compound, space group, system, method, result, observed
HfNbCu₂, No. 99, -, DFT (r2SCAN), density ρ 10.44 g cm⁻³; energy above the lowest-energy combination of other phases 122 meV per atom; cohesive energy 5.16 eV atom⁻¹; density of states at the Fermi energy 0.38 per eV per atom, -
SiP₂N₄S, No. 4, -, r²SCAN+rVV10, density ρ 2.87 g cm⁻³; energy above the lowest-energy combination of other phases 45 meV per atom; cohesive energy 4.90 eV atom⁻¹, -
SrW₅Si₃, No. 129, -, DFT (r2SCAN), density ρ 11.87 g cm⁻³; energy above the lowest-energy combination of other phases 161 meV per atom; cohesive energy 6.25 eV atom⁻¹; density of states at the Fermi energy 0.49 per eV per atom, -
strontia, No. 194, -, DFT (r2SCAN), density ρ 4.24 g cm⁻³; energy above the lowest-energy combination of other phases 86 meV per atom; cohesive energy 5.21 eV atom⁻¹, "SrO (Fm-3m): cohesive energy = 5.2 eV per atom (atomization enthalpy at 298 K, from measured heats, thermochemical cycle); SrO (rock salt, Fm-3m): density = 5.009 g/cm³ (polycrystal)"
Cu₂FeRh₃O₇, No. 194, -, r²SCAN+U, density ρ 6.72 g cm⁻³; energy above the lowest-energy combination of other phases 27 meV per atom, -
MgSn2Sb2, P-3m1, -, r²SCAN+rVV10, density ρ 5.86 g cm⁻³; energy above the lowest-energy combination of other phases 89 meV per atom; cohesive energy 2.95 eV atom⁻¹; density of states at the Fermi energy 0.21 per eV per atom, -
ScGeNbO₆, No. 60, -, DFT (r2SCAN), density ρ 5.24 g cm⁻³; energy above the lowest-energy combination of other phases 53 meV per atom; cohesive energy 6.28 eV atom⁻¹, -
Ba2(AsO4)F, C2/m, -, DFT (r2SCAN), density ρ 5.29 g cm⁻³; energy above the lowest-energy combination of other phases 29 meV per atom; cohesive energy 5.21 eV atom⁻¹, -
Rh3Sn, Pm-3m, -, DFT (r2SCAN), density ρ 11.75 g cm⁻³; energy above the lowest-energy combination of other phases 44 meV per atom; cohesive energy 5.14 eV atom⁻¹; density of states at the Fermi energy 0.89 per eV per atom, -
BaLaNbO₅, No. 33, -, DFT (r2SCAN), density ρ 6.38 g cm⁻³; energy above the lowest-energy combination of other phases 43 meV per atom; cohesive energy 6.65 eV atom⁻¹, -
2H-tungsten sulfoselenide, -, -, r²SCAN+rVV10, density ρ 8.45 g cm⁻³; energy above the lowest-energy combination of other phases 7 meV per atom; cohesive energy 5.48 eV atom⁻¹, -
SiAs₂Se₇, No. 1, -, r²SCAN+rVV10, density ρ 4.17 g cm⁻³; energy above the lowest-energy combination of other phases 69 meV per atom; cohesive energy 3.14 eV atom⁻¹, -
Ca₂Ge₂O₆(O₂), No. 2, -, DFT (r2SCAN), density ρ 3.42 g cm⁻³; energy above the lowest-energy combination of other phases 78 meV per atom; cohesive energy 4.93 eV atom⁻¹, -
YVI₅, No. 12, -, r²SCAN+U+rVV10, density ρ 4.84 g cm⁻³; energy above the lowest-energy combination of other phases 8 meV per atom, -
Sc₂Ta₂N, No. 12, -, DFT (r2SCAN), density ρ 9.28 g cm⁻³; energy above the lowest-energy combination of other phases 44 meV per atom; cohesive energy 6.59 eV atom⁻¹; density of states at the Fermi energy 0.82 per eV per atom, -
CsMnP, No. 129, -, r²SCAN+rVV10, density ρ 4.60 g cm⁻³; energy above the lowest-energy combination of other phases -117 meV per atom; cohesive energy 3.28 eV atom⁻¹, -
Fe2AlS4, Fd-3m, -, DFT (r2SCAN), density ρ 3.49 g cm⁻³; energy above the lowest-energy combination of other phases 74 meV per atom; cohesive energy 4.26 eV atom⁻¹; density of states at the Fermi energy 0.65 per eV per atom, -
Al₂MoO₆, No. 14, -, DFT (r2SCAN), density ρ 4.17 g cm⁻³; energy above the lowest-energy combination of other phases 32 meV per atom; cohesive energy 6.06 eV atom⁻¹, -
AlNbMoO₇, No. 8, -, r²SCAN+rVV10, density ρ 4.35 g cm⁻³; energy above the lowest-energy combination of other phases 112 meV per atom; cohesive energy 6.25 eV atom⁻¹, -
CuAu2TiSe4, Pm, -, r²SCAN+rVV10, density ρ 7.87 g cm⁻³; energy above the lowest-energy combination of other phases 44 meV per atom; cohesive energy 3.95 eV atom⁻¹; density of states at the Fermi energy 0.15 per eV per atom, -
nickel, No. 225, NSP calculation, DFT (r2SCAN), density ρ 9.40 g cm⁻³; cohesive energy 4.51 eV atom⁻¹; density of states at the Fermi energy 3.419 per eV per atom, "Ni (cubic, Fm-3m): density = 8.9 g/cm³ (293 K); Ni (fcc, Fm-3m): cohesive energy = 4.44 eV per atom"
Zn₄CO, No. 164, -, DFT (r2SCAN), density ρ 6.40 g cm⁻³; energy above the lowest-energy combination of other phases 356 meV per atom; cohesive energy 2.91 eV atom⁻¹; density of states at the Fermi energy 0.16 per eV per atom, -
GdTaB₄, No. 191, -, DFT (r2SCAN), density ρ 10.02 g cm⁻³; energy above the lowest-energy combination of other phases 67 meV per atom; cohesive energy 6.80 eV atom⁻¹; density of states at the Fermi energy 0.14 per eV per atom, -
Mn₂FeB₂, No. 127, -, DFT (r2SCAN), density ρ 6.97 g cm⁻³; energy above the lowest-energy combination of other phases 34 meV per atom; cohesive energy 5.03 eV atom⁻¹; density of states at the Fermi energy 0.52 per eV per atom, -